Calculated properties

Formula  Symmetry  System  Functional  E_vac − EF [eV]
Sb4AsTe4  P-3m1  (0001) surface  r2SCAN+rVV10  4.31